DFT results

crystal & symmetry & case & theory & remark & result \\
\hline
in-plane P_Se + V_Se pair in a suspended 2H-WSe₂ monolayer & - & - & rev-vdW-DF2 & not checked against measurements & formation energy when neutral (from black P and solid Se) 3.95 eV \\
LaRhIn & No. 189 & DFT-r2SCAN optimised crystal structure & r2SCAN & - & product of bulk resistivity and electron mean free path for current along a, with constant mean free path 22.5 ×10⁻¹⁶ Ω m²; ρ₀λ product along c (constant mean free path approximation) 12.3 ×10⁻¹⁶ Ω m²; constant-mean-free-path ρλ (harmonic mean over the three principal axes) 17.6 ×10⁻¹⁶ Ω m² \\
gas-phase dissociation ZnH(vinyl)⁺ → Zn(vinyl) + H⁺ & - & - & ωB97M-V//ωB97X-D3(BJ) & not checked against measurements & dissociation energy at 0 K 7.71 eV \\
gaseous Mo(CO)2(PF3) & - & name: dicarbonyl(trifluorophosphine)molybdenum & binary-encounter-Bethe (BEB) theory on Hartree-Fock orbitals with an ωB97M-V threshold & not checked against measurements; Hartree-Fock's electronic state may differ from DFT's & total ionization cross section at an incident electron energy of 70 eV 15.5 Å²; total ionization cross section at an incident electron energy of 100 eV 15.9 Å²; total ionization cross section at an incident electron energy of 200 eV 13.6 Å²; total ionization cross section at an incident electron energy of 500 eV 8.57 Å²; total ionization cross section at an incident electron energy of 1000 eV 5.35 Å² \\
amorphous Si3N4 with 4.3 NH2 and 4.3 NH per nm² & - & reaction [C2H2N3]* + MoO2Cl2 → Cl* + [C2H2N3]MoO2Cl at a full inhibitor layer of 1,2,4-triazole (bound by triazole + NH2* → C2H2N3* + NH3; 3.4 per nm²), less one molecule per cell,, 1.16 nm² cell & r2SCAN+rVV10 & one patch of a glass that a learned potential made; the slab has a lower form & d(Mo–N) of the reacting pair at the TS 2.38 Å; d(Cl–Si) of the reacting pair at the TS 2.33 Å; d(Mo–Cl) of the reacting pair at the TS 2.63 Å; d(N–Si) of the reacting pair at the TS 2.36 Å \\
the reaction Zn(C2H5)2* → Zn(C2H5)* + C2H5* on Ru(0001) & - & - & r2SCAN+rVV10//rev-vdW-DF2 & the same calculation in rev-vdW-DF2 missed its lab check; it probably has a faster way to split; no saddle was found on the path; a reactant or product has no intact minimum & highest energy on the proposed pathway, relative to the vapour-phase reactant -1.60 eV \\
AlCl₃ on CH₃-passivated amorphous SiO₂ with 4.1 Si-bound CH₃ groups per square nanometre & - & adsorbed as the whole molecule, 0.69 per square nanometre & ωB97M-V//r2SCAN+rVV10 & not checked against measurements; one small patch, and a learned potential made the glass & Ead referenced to 0.5 Al₂Cl₆ -0.69 eV \\
magnesium-doped tetragonal ZrO₂ (space group P42/nmc) with Mg on 3.12% of its cation sites and compensating vacancies on 1.56% of its O sites & - & fully relaxed, single Zr₃₁MgO₆₃ SQS & r2SCAN+rVV10 & - & effective coordination number of magnesium 4.9; d_mean(Mg), bond length 2.092 Å; effective coordination number of zirconium 6.7; d_mean(Zr), bond length 2.155 Å; effective coordination number of oxygen 3.4; d_mean(O), bond length 2.154 Å \\
gaseous RuClBr3 & - & name: tribromochlororuthenium & B2GP-PLYP-D3(BJ)//ωB97X-D3(BJ) & - & E(triplet) − E(singlet) 0.37 eV; electronic energy of the S = 2 state with respect to the S = 0 state 0.37 eV \\
gas-phase reaction In(OMe) → In + OMe & - & - & a collision-limit estimate on PBE0-D3(BJ) & not checked against measurements; spin-orbit coupling is treated only roughly & log10 of an upper bound on the high-pressure rate constant in s⁻¹ at 200 °C -19.3; log10 of an upper bound on the high-pressure rate constant in s⁻¹ at 300 °C -13.2; log10 of an upper bound on the high-pressure rate constant in s⁻¹ at 400 °C -8.9 \\
a 6-atom Ir cluster on bare AlN(10-10) & - & lowest form found, unreacted with the surface & HSE06+D3(BJ)//r2SCAN+rVV10 & the same calculation in r2SCAN+rVV10 missed its lab check; a larger cell may hold a lower, longer shape; the flat form isn't level & −E_form per atom of the adsorbed cluster, relative to isolated adatoms (positive = stable) 1.55 eV; per-atom atomisation energy of the adsorbed cluster into gas-phase atoms, leaving the clean slab 5.29 eV; ΔE of fission into supported clusters of size 4 and 2 2.09 eV \\
an O vacancy near the interface of amorphous HfO2 on amorphous InGaZnO4 & - & 1.4 Å into the amorphous InGaZnO4 from interface 1, at a site bonded to 1 Ga + 2 Zn & HSE06 & one site in one model; the carrier is trapped on other atoms nearby & total spin moment in charge state 0 0.00 Bohr magnetons; minimum Ga-Zn distance across the vacancy (q = 0) 3.74 Å \\